Compound, Symmetry, Case, Method, Remark, Defect formation energy [eV]
orthorhombic CaPbTi2O6, Amm2, "neutral O vacancy (site 3 of 4), 30-atom simulation cell, with respect to the elemental phases", r²SCAN+rVV10, -, 5.7
monoclinic In4Al4As3Sb5, Cm, "neutral interstitial Cu atom, 32-atom simulation cell, with respect to the elemental phases", PET-MAD-S 1.6 (machine-learned potential), -, 1.1
trigonal La3CoAl3Sn2, P31m, "neutral antisite Co on the La sublattice, 27-atom simulation cell, with respect to the elemental phases", DFT-r2SCAN, doubtful, 3.1
BaMg4GeSi2, P4/mmm, "neutral Mg-on-Ge antisite, 32-atom cell, from the pure elements", DFT (LDA), -, 2.3
tetragonal MgPd3Au12, P4/mmm, "neutral interstitial N atom, 32-atom simulation cell, with respect to the elemental phases", vdW-DF3-opt2, doubtful: it includes the strain energy of another functional's geometry, 2.6
hexagonal Zr10Ga3Bi3, P-62m, "neutral Bi vacancy, 32-atom simulation cell, with respect to the elemental phases", DFT-HSE06, doubtful: it includes the strain energy of another functional's geometry, 3.8
Y6NiSb2, P-62m, "neutral Y vacancy (11-fold site), 27-atom cell, from the pure elements", DFT-r2SCAN, doubtful, 2.0
monoclinic Ca3Mg7Ag4, C2/m, "neutral Mg vacancy (site 3 of 4), 42-atom simulation cell, with respect to the elemental phases", DFT-r2SCAN, -, 1.0
monoclinic ZrSnS4, C2/m, "neutral native Sn interstitial, 36-atom simulation cell, with respect to the elemental phases", r²SCAN+D3(BJ), -, 0.9
monoclinic ScVO4, P2/c, "neutral vanadium vacancy, 48-atom simulation cell, with respect to the elemental phases", DFT-r2SCAN, -, 15.8
In2Ga2Al3As7, Cm, "neutral Ga-on-Al antisite (site 3 of 3), 56-atom cell, from the pure elements", DFT-HSE06, doubtful: it includes the strain energy of another functional's geometry, 0.4
trigonal AuSnSb, P3m1, "neutral Au vacancy, 27-atom simulation cell, with respect to the elemental phases", r²SCAN+SOC, doubtful: it includes the strain energy of another functional's geometry, 0.8
tetragonal Ni5GeAs, P4/mmm, "neutral native As interstitial, 28-atom simulation cell, with respect to the elemental phases", MS-PBEl, doubtful: it includes the strain energy of another functional's geometry, 2.4
triclinic Sn3Ge3Se2Te4, P1, "neutral interstitial H atom, 24-atom simulation cell, with respect to the elemental phases", DFT-HSE06, doubtful: it includes the strain energy of another functional's geometry, 1.3
MgCd5HgTe7, P1, "neutral Hg-on-Cd antisite (site 2 of 5), 28-atom cell, from the pure elements", PET-OMat-S (machine-learned potential), -, 0.6
Th2Pd2In, P4/mbm, "neutral Th-on-Pd antisite, 30-atom cell, from the pure elements", DFT-PBEsol, -, 3.7
trigonal TiPdTe4, P-3m1, "neutral antisite Ti on the Pd sublattice, 24-atom simulation cell, with respect to the elemental phases", r²SCAN+rVV10, -, -1.0
La2BiO5, C2, "neutral La vacancy (site 3 of 4), 32-atom cell, from the pure elements", DFT-r2SCAN, doubtful: a reported test of magnetic order or of stability may not show what is said of it, 12.1
tetragonal Mg4Au5Al, P4/mmm, "neutral Au vacancy (site 1 of 3), 40-atom simulation cell, with respect to the elemental phases", BEEF-vdW, doubtful: it includes the strain energy of another functional's geometry, 1.1
cubic Ba2OsH6, Fm-3m, "neutral Os vacancy, 36-atom simulation cell, with respect to the elemental phases", SCAN, doubtful: it includes the strain energy of another functional's geometry, 5.9
tetragonal Ta4Mn5Al, P4/mmm, "neutral Ta vacancy (8-fold site), 40-atom simulation cell, with respect to the elemental phases", SOGGA, doubtful: it includes the strain energy of another functional's geometry, 5.4
orthorhombic WSeTe, Pmmn, "neutral Se vacancy, 24-atom simulation cell, with respect to the elemental phases", rev-vdW-DF2, -, 3.2
tetragonal CaPt2AlSi, P4/nmm, "neutral interstitial C atom, 30-atom simulation cell, with respect to the elemental phases", SOGGA, doubtful: it includes the strain energy of another functional's geometry, 1.9
monoclinic GeSi7, P2/c, "neutral Si vacancy (site 4 of 4), supercell of 32 atoms, under silicon-rich conditions", DFT-HSE06, doubtful: it includes the strain energy of another functional's geometry, 4.3